1. amorphous SiO₂ with a surface OH density of 4.1 nm⁻², Si atom (in C5H13O2Si; bonded to 2 O and C, and to O of the surface) of the adsorbed product of the step O-H* + Si(nPr)(OMe)3 → O-Si(nPr)(OMe)2* + MeOH, surface coverage 0.69 nm⁻²: HSE06 ΔSCF on r2SCAN+rVV10 geometries (remark: not checked against measurements; one small patch, and a learned potential made the glass; the surface is metastable, as it has a lower form; the product may have lower forms) core-level Si 2p3/2 binding-energy shift (relative to Si bonded to 3 O and C in gaseous Si(nPr)(OMe)3) 0.97 eV